Computed values

Compound, Case, Theory, Remark, Result
polar orthorhombic (Pca21) HfO₂ with Ce on 6.25% of the cation sites, "(001) layer under equibiaxial strain of +2%, one Hf₃₀Ce₂O₆₄ special quasi-random cell, domain-wall-free switching through Pbcm with oxygen displaced across the cation layers", r²SCAN+rVV10, not checked against measurements, "switching barrier Eb 168.6 meV per formula unit; reaction energy of polarization switching, E_final − E_initial, without dopant rearrangement -0.1 meV per formula unit; half of the polarisation reversal 2P_s along the c-axis 71.8 μC/cm2"
polar orthorhombic (Pca21) HfO2 with Ca on 6.25% of the cation sites and Mo on 6.25% of the cation sites, "stress-free, one quasi-random Hf28Ca2Mo2O64 cell, uniform polarization reversal with oxygen crossing the cation planes, through Pbcm", r²SCAN+rVV10, not checked against measurements, "switching barrier Eb 145.1 meV per formula unit; reaction energy of polarization switching, E_final − E_initial, without dopant rearrangement 2.6 meV per formula unit; half of the polarisation reversal 2P_s along the c-axis 67.9 μC/cm2"
"Pca2_1 Hf₀.₅Zr₀.₅O₂:(La,Al) with 3.12% La and 3.12% Al on the cation sublattice and 1.56% charge-compensating V_O on the O sublattice", "zero external stress, single Hf₁₅Zr₁₅LaAlO₆₃ SQS cell, concerted ferroelectric switching via tetragonal geometry", r²SCAN+rVV10, not checked against measurements; the tetragonal structure is distorted, "switching barrier Eb 46.2 meV per formula unit; reaction energy of polarization switching, E_final − E_initial, without dopant rearrangement 25.6 meV per formula unit; half of the polarisation reversal 2P_s along the c-axis 47.7 μC/cm2"
wurtzite GaN with Y on 33.3% of the cation sites, "(0001) film at +2% biaxial strain, one quasi-random Ga32Y16N48 cell, uniform polarization reversal through the layered hexagonal structure", r²SCAN+rVV10, not checked against measurements, "switching barrier Eb 253.4 meV per formula unit; reaction energy of polarization switching, E_final − E_initial, without dopant rearrangement -0.3 meV per formula unit"
polar orthorhombic (Pca21) Hf₀.₅Zr₀.₅O₂ with Ta on 3.12% of the cation sites and N on 1.56% of the anion sites, "zero stress, single Zr₁₆Hf₁₅TaO₆₃N SQS, homogeneous polarization switching via Pbcm, O ions crossing the cation planes", DFT-r2SCAN, not checked against measurements, "switching barrier Eb 158.8 meV per formula unit; reaction energy of polarization switching, E_final − E_initial, without dopant rearrangement 4.7 meV per formula unit; half of the polarisation reversal 2P_s along the c-axis 68.5 μC/cm2"
polar orthorhombic (Pca21) Hf0.25Zr0.75O2 with uncompensated vacancies on 3.12% of the O sites, "stress-free, one quasi-random Zr24Hf8O62 cell, uniform polarization reversal with oxygen crossing the cation planes, through Pbcm", r²SCAN+rVV10, not checked against measurements, "switching barrier Eb 120.6 meV per formula unit; reaction energy of polarization switching, E_final − E_initial, without dopant rearrangement 3.5 meV per formula unit; half of the polarisation reversal 2P_s along the c-axis 65.0 μC/cm2"
polar Pca2₁ phase of HfO₂ with 6.25 cat.% Ca and compensating vacancies on 3.12% of O sites, "zero external stress, single Hf₃₀Ca₂O₆₂ SQS cell, concerted ferroelectric switching via tetragonal geometry", DFT-PBEsol, not checked against measurements; the tetragonal structure is distorted, "switching barrier Eb 53.2 meV per formula unit; reaction energy of polarization switching, E_final − E_initial, without dopant rearrangement 37.1 meV per formula unit; half of the polarisation reversal 2P_s along the c-axis 45.1 μC/cm2"
polar orthorhombic (Pca21) ZrO2 with Ce on 12.5% of the cation sites, "stress-free, one quasi-random Zr28Ce4O64 cell, uniform polarization reversal with the polar and spacer layers swapping roles", DFT (LDA), not checked against measurements, "switching barrier Eb 17.5 meV per formula unit; reaction energy of polarization switching, E_final − E_initial, without dopant rearrangement 5.1 meV per formula unit; half of the polarisation reversal 2P_s along the c-axis 48.9 μC/cm2"
"polar orthorhombic (Pca21) Hf0.5Zr0.5O2 with Al on 3.12% of the cation sites, Y on 3.12% of the cation sites and compensating vacancies on 1.56% of the O sites", "stress-free, one quasi-random Hf15Zr15AlYO63 cell, uniform polarization reversal through the tetragonal structure", DFT-PBEsol, not checked against measurements, "switching barrier Eb 39.7 meV per formula unit; reaction energy of polarization switching, E_final − E_initial, without dopant rearrangement 10.1 meV per formula unit; half of the polarisation reversal 2P_s along the c-axis 48.1 μC/cm2"
polar Pca2₁ phase of Hf₀.₅Zr₀.₅O₂ with 12.5 cat.% Yb and compensating vacancies on 3.12% of O sites, "σ = 0, Hf₁₄Zr₁₄Yb₄O₆₂ SQS (one configuration), lowest path found for P reversal of 32 f.u., no constraint on the path", HSE06 on r²SCAN+rVV10 geometries, not checked against measurements, switching barrier Eb 35.8 meV per formula unit
"polar orthorhombic (Pca21) ZrO2 with Ge on 12.5% of the cation sites, with the dopants filling adjacent cation planes in turn, normal to the polar phase's a axis", "stress-free, Zr28Ge4O64 cell, uniform polarization reversal with the polar and spacer layers swapping roles", DFT-PBEsol, not checked against measurements, "switching barrier Eb 21.6 meV per formula unit; reaction energy of polarization switching, E_final − E_initial, without dopant rearrangement 1.7 meV per formula unit; half of the polarisation reversal 2P_s along the c-axis 38.4 μC/cm2"
polar Pca2₁ orthorhombic HfO₂, "(101) film, -1% biaxial strain, homogeneous switching via the tetragonal phase", HSE06 on r²SCAN+rVV10 geometries, not checked against measurements, switching barrier Eb 83.2 meV per formula unit